Relaxed structures from a DFT study of Ni on Ga's site at the Ga core of the 30° Shockley partial in GaP (F-43m)

They can include metastable forms and reference structures, such as a clean host or a free molecule. Learned potentials proposed many of the starting structures, and made any amorphous part.

The defect in the dipole's cell (Ga287NiP288, charge +1, net moment 2 μB), relaxed in r2SCAN:
576
Lattice="20.6184 -18.908 0.9328 19.5518 18.908 -0.8187 0 0 15.4207" pbc="T T T"
P 12.015 9.042 -0.338
Ga 27.623 9.823 -0.278
P 16.534 5.896 -0.171
Ga 25.438 6.677 -0.185
P 18.738 9.034 -0.156
P 25.41 9.031 -0.197
Ga 14.257 9.829 -0.228
P 14.279 12.2 -0.212
P 21.07 2.741 -0.055
Ga 16.6 3.539 -0.104
Ga 23.284 3.53 -0.075
P 23.223 5.887 -0.136
Ga 18.765 6.675 -0.138
Ga 20.966 9.815 -0.149
P 20.967 12.176 -0.121
Ga 16.523 12.975 -0.136
Ga 23.188 12.959 -0.146
P 16.582 15.338 -0.063
P 23.209 15.318 -0.078
Ga 18.825 16.136 -0.031
P 12.474 -0.443 0.144
P 18.974 -0.4 0.071
Ga 14.63 0.396 0.059
Ga 21.189 0.384 0.058
Ga 12.495 -2.809 0.279
Ga 25.82 -2.756 0.252
P 28.166 -6.678 0.4
Ga 10.316 -6.06 0.45
P 30.423 -3.461 0.413
Ga 30.404 -5.849 0.493
P 10.347 -3.745 0.456
P 8.071 -6.743 0.569
Ga 5.862 -2.792 0.685
Ga 32.688 -2.699 0.813
P 5.903 -0.415 0.819
Ga 3.755 0.423 0.92
P 39.611 -0.402 1.037
Ga 37.4 0.4 1.079
P 32.846 -0.349 1.192
P 4.058 2.77 1.151
Ga 6.329 3.539 1.218
P 6.384 5.902 1.321
Ga 33.159 3.609 1.431
P 33.199 5.956 1.472
Ga 8.639 6.657 1.504
P 9.213 -0.603 1.616
P 10.986 2.695 1.628
P 30.949 2.886 1.617
Ga 28.757 6.728 1.614
P 28.745 9.073 1.631
Ga 10.893 9.853 1.565
Ga 13.214 3.528 1.738
P 13.162 5.89 1.663
P 26.558 5.904 1.734
Ga 15.4 6.678 1.74
P 15.384 9.042 1.713
Ga 24.299 9.813 1.74
P 17.726 2.747 1.849
Ga 26.609 3.545 1.797
P 19.885 5.889 1.799
Ga 22.108 6.671 1.791
P 22.079 9.03 1.776
Ga 17.62 9.822 1.767
P 17.633 12.185 1.794
P 24.293 12.169 1.765
Ga 19.865 12.97 1.815
P 28.877 -0.398 1.937
P 24.405 2.746 1.858
Ga 19.95 3.53 1.862
P 19.913 15.332 1.889
Ga 22.141 16.13 1.877
P 15.657 -0.399 2.039
P 22.32 -0.406 1.995
Ga 11.305 0.372 1.997
Ga 17.869 0.392 2.001
Ga 24.525 0.389 1.974
P 18.002 -16.142 2.104
Ga 20.229 -15.345 2.078
P 20.234 -3.545 2.116
Ga 15.781 -2.758 2.137
Ga 22.456 -2.763 2.123
P 20.294 -12.984 2.159
Ga 15.863 -12.178 2.216
Ga 22.526 -12.199 2.173
P 15.868 -9.823 2.243
P 22.548 -9.837 2.204
Ga 18.089 -9.042 2.202
P 18.067 -6.685 2.189
P 24.776 -6.695 2.228
Ga 20.291 -5.903 2.177
P 13.575 -3.561 2.224
P 26.97 -3.544 2.216
Ga 30.932 0.627 2.234
Ga 24.784 -9.058 2.25
Ga 13.614 -5.92 2.263
Ga 27.011 -5.906 2.3
Ga 9.189 -2.891 2.307
Ga 29.2 -2.72 2.262
P 29.279 -9.87 2.398
Ga 11.418 -9.072 2.37
P 11.405 -6.723 2.398
P 31.532 -6.673 2.451
Ga 6.957 -5.964 2.51
Ga 33.783 -5.914 2.644
P 6.973 -3.611 2.56
Ga 7.209 0.388 2.629
P 33.838 -3.549 2.717
Ga 36.102 -2.777 2.81
P 2.723 -0.408 2.849
Ga 0.525 0.404 2.894
P 36.331 -0.417 3.004
Ga 34.143 0.37 3.078
P 7.498 2.707 3.134
P 34.25 2.758 3.309
Ga 32.098 6.729 3.418
Ga 9.779 3.441 3.48
P 9.774 5.831 3.463
P 29.861 6.021 3.542
P 12.015 9.038 3.517
Ga 29.884 3.701 3.553
Ga 12.012 6.659 3.566
Ga 14.257 9.822 3.63
Ga 27.632 9.834 3.577
P 14.279 12.19 3.648
P 14.352 2.741 3.708
P 27.73 2.759 3.716
P 16.527 5.891 3.685
P 23.23 5.891 3.719
Ga 18.76 6.673 3.718
Ga 25.445 6.685 3.666
P 18.738 9.035 3.698
P 25.417 9.041 3.658
Ga 20.967 9.82 3.706
P 20.976 12.183 3.733
Ga 16.521 12.967 3.725
Ga 23.202 12.97 3.708
P 21.078 2.744 3.8
Ga 16.589 3.53 3.755
Ga 23.29 3.533 3.778
P 16.577 15.33 3.804
P 23.252 15.335 3.776
Ga 18.816 16.129 3.831
P 19.011 -0.401 3.926
P 25.612 -0.407 3.936
Ga 14.479 0.391 3.937
Ga 21.217 0.389 3.916
Ga 27.804 0.379 3.876
P 21.33 -16.138 3.999
Ga 23.57 -15.342 4.016
Ga 19.118 -2.758 4.035
P 12.234 -0.418 4.042
Ga 16.905 -15.342 4.05
P 16.963 -12.98 4.125
P 23.64 -12.982 4.104
Ga 19.186 -12.192 4.095
P 19.2 -9.831 4.127
Ga 21.428 -9.049 4.128
P 21.412 -6.688 4.113
Ga 16.956 -5.904 4.119
Ga 23.643 -5.911 4.14
P 23.589 -3.551 4.073
P 16.905 -3.546 4.062
Ga 12.441 -2.771 4.139
Ga 25.816 -2.76 4.109
Ga 25.883 -12.203 4.171
P 25.915 -9.836 4.191
Ga 14.761 -9.046 4.182
P 14.74 -6.693 4.175
P 12.548 -9.839 4.265
Ga 28.159 -9.053 4.298
P 28.172 -6.673 4.251
Ga 10.261 -5.9 4.314
Ga 30.412 -5.842 4.341
P 10.222 -3.51 4.326
P 30.441 -3.45 4.253
P 8.062 -6.721 4.426
Ga 5.933 -2.793 4.535
Ga 32.733 -2.74 4.648
P 6.178 -0.424 4.631
Ga 3.929 0.395 4.745
Ga 31.015 0.627 4.727
P 39.587 -0.41 4.914
P 33.069 -0.413 5.029
Ga 37.397 0.404 4.966
P 4.086 2.758 4.996
Ga 6.345 3.528 5.059
P 6.393 5.895 5.164
Ga 33.194 3.623 5.256
P 33.214 5.966 5.324
P 31.001 2.874 5.426
Ga 8.643 6.657 5.352
Ga 10.893 9.853 5.418
P 10.943 2.671 5.508
P 13.15 5.873 5.523
Ga 28.753 6.742 5.489
P 28.744 9.083 5.497
Ga 13.194 3.505 5.603
Ga 26.608 3.549 5.627
P 26.558 5.908 5.59
Ga 15.392 6.668 5.597
Ga 22.108 6.672 5.644
P 15.381 9.033 5.571
P 22.077 9.029 5.63
Ga 17.618 9.816 5.623
Ga 24.297 9.81 5.594
P 24.287 12.164 5.625
P 17.73 2.748 5.7
P 24.406 2.747 5.716
Ga 19.952 3.532 5.714
P 19.886 5.89 5.652
P 17.635 12.179 5.651
Ga 19.867 12.969 5.669
P 19.92 15.331 5.741
Ga 22.148 16.135 5.72
P 15.676 -0.404 5.838
P 29.087 -0.339 5.777
Ga 17.881 0.393 5.825
Ga 20.23 -15.339 5.937
P 22.321 -0.404 5.87
Ga 24.526 0.391 5.852
P 18.004 -16.138 5.961
P 20.294 -12.979 6.015
Ga 22.526 -12.189 6.03
Ga 20.293 -5.901 6.036
P 13.578 -3.565 6.045
P 20.237 -3.542 5.978
Ga 15.783 -2.761 5.977
Ga 22.46 -2.762 5.983
Ga 11.176 0.363 6.046
Ga 15.876 -12.171 6.068
P 15.873 -9.818 6.102
P 22.552 -9.828 6.059
Ga 18.094 -9.039 6.06
Ga 24.789 -9.048 6.107
P 18.069 -6.681 6.05
P 24.787 -6.683 6.082
Ga 13.619 -5.922 6.103
P 26.999 -3.523 6.064
Ga 29.233 -2.685 6.1
P 29.28 -9.87 6.25
Ga 11.42 -9.072 6.191
P 11.409 -6.726 6.189
Ga 27.026 -5.892 6.151
P 31.531 -6.672 6.304
Ga 6.951 -5.975 6.379
Ga 9.157 -2.888 6.376
Ga 33.785 -5.925 6.505
P 6.949 -3.627 6.455
P 33.838 -3.56 6.582
P 2.755 -0.401 6.649
Ga 36.099 -2.775 6.676
Ga 0.551 0.405 6.719
Ga 7.079 0.406 6.683
P 36.31 -0.41 6.894
Ga 34.133 0.434 6.946
P 7.46 2.735 7.011
P 9.154 -0.597 7.062
P 34.258 2.791 7.162
Ga 9.755 3.461 7.349
P 9.765 5.844 7.321
Ga 32.099 6.742 7.267
Ga 29.891 3.621 7.359
P 29.882 5.967 7.39
Ga 12.009 6.663 7.421
P 12.014 9.042 7.371
Ga 27.622 9.825 7.44
P 16.533 5.897 7.541
Ga 25.437 6.678 7.521
P 25.41 9.032 7.513
Ga 14.258 9.821 7.488
P 14.282 12.19 7.51
P 14.374 2.741 7.561
P 27.722 2.781 7.567
Ga 16.598 3.541 7.607
Ga 23.285 3.532 7.632
P 23.223 5.889 7.575
Ga 18.764 6.676 7.572
P 18.738 9.035 7.555
Ga 20.965 9.816 7.562
P 20.967 12.176 7.591
Ga 16.525 12.969 7.581
Ga 23.188 12.959 7.565
P 23.209 15.318 7.635
Ga 27.907 0.434 7.671
P 21.072 2.743 7.656
P 16.586 15.333 7.662
Ga 18.83 16.132 7.688
P 21.339 -16.138 7.849
P 18.977 -0.397 7.787
P 25.703 -0.395 7.777
Ga 14.628 0.396 7.769
Ga 21.194 0.386 7.778
Ga 16.925 -15.333 7.91
Ga 23.58 -15.344 7.862
P 16.889 -3.54 7.919
P 23.608 -3.54 7.927
Ga 19.107 -2.754 7.891
P 12.472 -0.443 7.854
P 16.969 -12.974 7.982
P 23.643 -12.983 7.951
Ga 19.193 -12.188 7.953
Ga 25.889 -12.212 8.02
P 19.207 -9.827 7.983
P 25.916 -9.842 8.044
Ga 14.753 -9.041 8.037
Ga 21.435 -9.044 7.985
P 14.727 -6.685 8.033
P 21.422 -6.683 7.968
Ga 16.947 -5.899 7.975
Ga 23.653 -5.902 7.995
Ga 12.494 -2.808 7.99
Ga 25.841 -2.754 7.959
P 12.53 -9.815 8.119
P 28.168 -6.677 8.106
P 30.423 -3.462 8.108
Ga 28.159 -9.058 8.153
Ga 10.316 -6.059 8.161
Ga 30.407 -5.856 8.198
P 10.346 -3.744 8.167
P 8.071 -6.742 8.283
Ga 5.862 -2.792 8.397
Ga 32.697 -2.769 8.498
P 5.903 -0.415 8.532
Ga 3.754 0.423 8.636
P 32.968 -0.404 8.83
P 39.628 -0.406 8.769
Ga 37.426 0.403 8.825
P 4.057 2.771 8.863
Ga 6.328 3.539 8.93
P 6.384 5.902 9.031
Ga 33.219 3.63 9.121
P 33.211 5.97 9.175
Ga 8.638 6.656 9.214
P 9.212 -0.603 9.326
Ga 30.996 0.64 9.321
P 10.986 2.695 9.338
P 30.99 2.926 9.32
Ga 28.762 6.72 9.334
P 28.748 9.067 9.348
Ga 10.892 9.851 9.275
Ga 13.214 3.529 9.448
P 13.161 5.891 9.374
P 26.559 5.909 9.443
P 15.384 9.041 9.429
Ga 24.298 9.813 9.45
Ga 26.603 3.555 9.495
P 19.884 5.89 9.509
Ga 15.399 6.677 9.453
Ga 22.106 6.673 9.501
P 22.078 9.031 9.486
Ga 17.62 9.82 9.48
P 17.634 12.183 9.51
P 24.294 12.169 9.475
Ga 19.866 12.968 9.529
P 17.725 2.747 9.559
P 24.406 2.747 9.564
Ga 19.948 3.532 9.57
P 19.915 15.33 9.607
Ga 22.143 16.129 9.591
P 15.654 -0.399 9.749
P 22.348 -0.401 9.707
P 28.986 -0.384 9.704
Ga 11.304 0.372 9.707
Ga 17.865 0.393 9.711
Ga 24.564 0.393 9.689
P 18.012 -16.138 9.821
Ga 20.239 -15.341 9.793
P 20.242 -3.54 9.826
Ga 15.78 -2.758 9.848
Ga 22.466 -2.758 9.833
P 20.298 -12.98 9.871
Ga 15.878 -12.17 9.923
Ga 22.531 -12.195 9.885
P 22.553 -9.832 9.915
Ga 18.095 -9.038 9.912
P 18.072 -6.681 9.899
P 24.786 -6.685 9.938
Ga 20.296 -5.899 9.887
P 13.574 -3.561 9.934
P 26.994 -3.529 9.927
P 15.873 -9.818 9.952
Ga 24.79 -9.052 9.961
Ga 13.614 -5.92 9.974
Ga 27.023 -5.899 10.01
Ga 9.189 -2.891 10.018
Ga 29.242 -2.746 9.991
P 29.278 -9.87 10.108
Ga 11.419 -9.072 10.08
P 11.405 -6.724 10.109
P 31.528 -6.674 10.163
Ga 6.957 -5.962 10.222
P 6.974 -3.611 10.271
Ga 7.211 0.389 10.34
Ga 33.778 -5.916 10.36
P 33.823 -3.546 10.438
Ga 36.088 -2.776 10.525
P 2.726 -0.409 10.569
Ga 0.528 0.404 10.623
P 36.274 -0.408 10.723
Ga 34.087 0.423 10.827
P 7.498 2.707 10.845
P 34.252 2.788 11.027
Ga 32.102 6.722 11.131
Ga 9.779 3.442 11.191
P 9.774 5.832 11.174
P 12.014 9.04 11.228
Ga 29.873 3.642 11.307
P 29.876 5.977 11.251
Ga 12.012 6.66 11.277
Ga 14.255 9.828 11.344
Ga 27.632 9.833 11.289
P 14.351 2.741 11.418
P 27.705 2.78 11.426
P 16.527 5.89 11.397
P 23.228 5.892 11.427
Ga 18.76 6.673 11.429
Ga 25.442 6.685 11.377
P 18.739 9.034 11.41
P 25.416 9.041 11.367
Ga 20.968 9.818 11.417
P 14.273 12.199 11.366
P 20.978 12.181 11.445
Ga 16.517 12.973 11.437
Ga 23.203 12.969 11.419
P 21.076 2.744 11.507
Ga 16.588 3.53 11.466
Ga 23.287 3.535 11.486
P 16.566 15.337 11.519
P 23.255 15.334 11.487
Ga 18.807 16.131 11.543
P 19.01 -0.401 11.63
P 25.677 -0.397 11.646
Ga 14.476 0.391 11.647
Ga 21.216 0.388 11.616
Ga 27.878 0.435 11.646
P 21.331 -16.138 11.716
Ga 23.571 -15.342 11.73
Ga 19.118 -2.758 11.743
Ga 16.92 -15.335 11.767
P 16.965 -12.974 11.838
P 23.64 -12.982 11.816
Ga 19.189 -12.188 11.807
P 19.202 -9.827 11.838
Ga 21.432 -9.045 11.839
P 21.417 -6.683 11.823
Ga 16.955 -5.905 11.829
P 16.904 -3.548 11.771
P 23.602 -3.542 11.782
Ga 12.441 -2.772 11.849
Ga 25.835 -2.755 11.824
P 12.232 -0.419 11.752
Ga 25.883 -12.204 11.882
P 25.914 -9.837 11.902
Ga 14.76 -9.05 11.892
P 14.739 -6.697 11.885
Ga 23.65 -5.904 11.851
P 12.546 -9.846 11.974
Ga 28.157 -9.056 12.01
P 28.167 -6.677 11.965
Ga 10.261 -5.901 12.025
P 10.222 -3.511 12.037
P 30.429 -3.469 11.985
P 8.062 -6.722 12.136
Ga 30.406 -5.857 12.06
Ga 5.934 -2.792 12.246
P 6.183 -0.424 12.342
Ga 32.695 -2.701 12.354
Ga 3.936 0.395 12.457
P 39.553 -0.406 12.627
P 32.841 -0.334 12.681
Ga 37.35 0.403 12.691
Ni 30.858 0.629 12.696
P 4.088 2.758 12.708
Ga 6.347 3.528 12.77
P 6.394 5.895 12.875
Ga 33.16 3.611 12.983
P 33.199 5.957 13.041
Ga 8.643 6.657 13.063
Ga 10.894 9.854 13.131
P 10.944 2.671 13.218
P 30.981 2.786 13.16
P 13.15 5.874 13.233
Ga 28.76 6.724 13.199
P 28.746 9.069 13.201
Ga 13.194 3.505 13.313
P 26.555 5.91 13.299
Ga 15.392 6.668 13.308
P 15.381 9.034 13.28
P 22.077 9.028 13.341
Ga 17.618 9.817 13.333
Ga 24.297 9.808 13.305
P 24.288 12.163 13.336
P 17.73 2.747 13.41
P 24.396 2.746 13.421
Ga 19.952 3.531 13.423
Ga 26.593 3.555 13.359
P 19.886 5.888 13.362
Ga 22.108 6.67 13.355
P 17.635 12.181 13.358
Ga 19.867 12.969 13.378
P 19.919 15.332 13.448
Ga 22.147 16.135 13.429
P 15.675 -0.405 13.546
Ga 17.88 0.392 13.531
Ga 24.52 0.388 13.546
P 22.316 -0.406 13.564
P 29.076 -0.337 13.571
P 17.994 -16.14 13.681
Ga 20.223 -15.34 13.652
P 20.291 -12.98 13.728
Ga 22.523 -12.191 13.741
Ga 20.291 -5.904 13.745
P 20.235 -3.545 13.685
Ga 15.782 -2.763 13.686
Ga 22.457 -2.763 13.69
Ga 15.867 -12.18 13.783
P 15.867 -9.825 13.813
P 22.55 -9.829 13.77
Ga 24.787 -9.05 13.818
Ga 18.089 -9.043 13.771
P 18.067 -6.685 13.76
P 24.784 -6.684 13.794
Ga 13.618 -5.925 13.813
P 13.577 -3.567 13.755
P 26.993 -3.525 13.784
Ga 29.23 -2.695 13.842
Ga 11.178 0.363 13.757
Ga 11.419 -9.078 13.902
P 11.408 -6.731 13.899
Ga 27.023 -5.896 13.867
P 29.28 -9.87 13.961
P 31.528 -6.672 14.021
Ga 6.951 -5.974 14.088
Ga 9.158 -2.889 14.086
Ga 33.771 -5.893 14.213
P 6.95 -3.627 14.165
P 33.808 -3.518 14.296
Ga 36.073 -2.757 14.384
P 2.751 -0.401 14.353
Ga 0.545 0.404 14.42
Ga 7.083 0.407 14.393
P 36.194 -0.389 14.591
Ga 33.962 0.435 14.671
P 7.462 2.735 14.722
P 9.156 -0.597 14.773
P 34.221 2.789 14.887
P 9.766 5.845 15.031
Ga 32.085 6.732 14.988
Ga 9.757 3.462 15.06
Ga 29.887 3.585 15.098
P 29.874 5.944 15.098
Ga 12.01 6.663 15.132
P 14.375 2.741 15.271
P 27.703 2.769 15.278
Ga 27.835 0.415 15.409
P 25.64 -0.403 15.479
P 21.337 -16.14 15.559
Ga 16.893 -15.341 15.625
Ga 23.578 -15.345 15.572
P 16.887 -3.543 15.628
P 23.593 -3.549 15.636
Ga 19.105 -2.757 15.599
P 16.958 -12.98 15.696
P 23.642 -12.985 15.662
Ga 19.182 -12.193 15.664
Ga 25.888 -12.214 15.73
P 19.2 -9.833 15.693
Ga 14.748 -9.046 15.749
Ga 21.429 -9.049 15.695
P 14.724 -6.689 15.743
P 21.414 -6.689 15.679
Ga 16.944 -5.902 15.685
Ga 23.645 -5.909 15.706
P 12.526 -9.822 15.831
P 25.915 -9.844 15.755
Ga 28.158 -9.058 15.864
